Q: What does HSE give for V3Zn6Al2Ga (#12) (ε_biax = -0.75% in the (001) plane)?
A: The calculated VBM–CBM gap is 0.0 eV.

Task: estimate the HSE result for CsScS2 (#194) (-1.5% [1-100] uniaxial strain).
Answer: calculated VBM–CBM gap 2.6 eV

Q: What does DFT-LDA give for Ba2AlTaO6 (#225) (+0.5% [001] uniaxial strain)?
A: The calculated VBM–CBM gap is 3.4 eV.

Task: estimate the HSE result for AgZn2GaTe4 (#121).
Answer: calculated VBM–CBM gap 1.7 eV

Task: estimate the DFT-LDA result for RuNi2Al3 (#164).
Answer: calculated VBM–CBM gap 0.0 eV

Q: What does HSE03 give for ordered Ge1.5Sn1.5C (#160)?
A: The calculated VBM–CBM gap is 0.0 eV.

Q: What does TM give for ordered Sn0.5Si0.5HfO4 (#71)?
A: The calculated VBM–CBM gap is 2.2 eV.

Task: estimate the evGW0@r²SCAN result for ordered Na0.5Li0.5BeSb (#164) (uniaxial [11-20] strain of +3.6%, laterally clamped).
Answer: calculated VBM–CBM gap 1.4 eV

Task: estimate the HSE result for SrCO3 (#160) (uniaxial [1-100] strain of +2%, laterally clamped).
Answer: calculated VBM–CBM gap 6.2 eV

Q: What does HSE give for VW3 (#71) (in the unit cell of TaW3)?
A: The calculated VBM–CBM gap is 0.0 eV.

Task: estimate the MGGAC result for SrNiTeO6 (P312) (+3.6% biaxial strain in the (0001) plane, other dimensions held).
Answer: calculated VBM–CBM gap 1.8 eV

Q: What does DFT-LDA give for ordered InP0.4As0.4Sb0.2 (#8) (-0.8% [100] uniaxial strain)?
A: The calculated VBM–CBM gap is 0.0 eV.

Q: What does GW (G0W0@PBE) give for ordered AlI0.5Cl0.5Br2 (#1)?
A: The calculated VBM–CBM gap is 5.1 eV.

Q: What does HSE give for Zr2TiAu (#123) (ε_biax = -0.8% in the (100) plane)?
A: The calculated VBM–CBM gap is 0.0 eV.

Task: estimate the AM05 result for KBC (#194) (remark: doubtful: the gap is so narrow that the bands may be crossed or inverted).
Answer: calculated VBM–CBM gap 0.0 eV

Q: What does HSE give for BePbS2 (#26)?
A: The calculated VBM–CBM gap is 1.9 eV.